First-principles data

Within vdW-DF-C09, TiAu$_4$ (I4/m, no. 87) is found to have a density of states within about 0.4 eV of the Fermi level of 0.738 states/eV per atom.

Within r²SCAN, Ag3NiIn2 (Pm) (remark: doubtful) is found to have a density of states within about 0.4 eV of the Fermi level of 0.383 states/eV per atom.

Nb4VCrC2N4 (Cm) (+3% biaxial strain in the (100) plane, other dimensions held) was studied in HSE, where its density of states within about 0.4 eV of the Fermi level equals 0.266 states/eV per atom, its energy relative to the unstrained cell equals 45.01 meV/atom and its mean in-plane stress, positive in tension equals 22.36 GPa.

Within vdW-DF-cx, SrCd2InSn (Fmm2) is found to have a density of states within about 0.4 eV of the Fermi level of 0.245 states/eV per atom.

Within r²SCAN, Si$_6$GeCSn$_4$ (C2, no. 5) (biaxially strained by -1.2% in the (001) plane) is found to have a density of states within about 0.4 eV of the Fermi level of 0.102 states/eV per atom, an energy relative to the unstrained cell of 2.850 meV/atom and a mean in-plane stress, positive in tension of -1.693 GPa.

Fe$_3$N$_2$ (I4/mmm, no. 139) (uniaxial [100] strain of -0.75%) was studied in GGA-PBEsol (remark: not the ground state), where its density of states within about 0.4 eV of the Fermi level equals 1.125 states/eV per atom, its highest zone-centre vibration of the computed cell equals 655.4 cm⁻¹, its largest spin moment on one atom equals 2.046 μB, its energy relative to the unstrained cell equals 0.345 meV/atom and its uniaxial stress, positive in tension equals -1.627 GPa.

Yb4AgPt3Sb4 (P-43m) was studied in r²SCAN (remark: doubtful), where its density of states within about 0.4 eV of the Fermi level equals 5.310 states/eV per atom.

Mo2Te8TiW (Pmm2) (at 1 GPa) was studied in LDA, where its density of states within about 0.4 eV of the Fermi level equals 0.464 states/eV per atom.

Zr$_2$CN (P4mm, no. 99) was studied in vdW-DF2, where its density of states within about 0.4 eV of the Fermi level equals 0.280 states/eV per atom.

Nb$_3$Mo$_2$Ru (P4/mmm, no. 123) was studied in GGA-PBEsol, where its density of states within about 0.4 eV of the Fermi level equals 0.642 states/eV per atom and its highest zone-centre vibration of the computed cell equals 257.4 cm⁻¹.

WAl$_5$ (R$\bar{3}$c, no. 167) was studied in HSE, where its density of states within about 0.4 eV of the Fermi level equals 0.228 states/eV per atom.

Within r²SCAN, MgTa$_2$O$_5$ (Cmcm, no. 63) is found to have a density of states within about 0.4 eV of the Fermi level of 0.120 states/eV per atom.